marcasite-type OsP₂ (010), 14.7 Å film
functional: AM05
remark: doubtful: it includes the strain energy of another functional's geometry
surface energy: 2.16 J/m2

TiPtSi in F-43m, (110) surface, 4.2 Å film
functional: rev-vdW-DF2
remark: doubtful: it includes the strain energy of another functional's geometry
surface energy: 2.22 J/m2

cubic PdSe₂ (010) in Pa3̄, #205, 6.3 Å film
functional: PET-OMAD-S (machine-learned potential)
surface energy: 0.30 J/m2

MnP-type MoAs (001) in Pnma, #62, 6.4 Å film
functional: DFT (PBEsol)
surface energy: 2.05 J/m2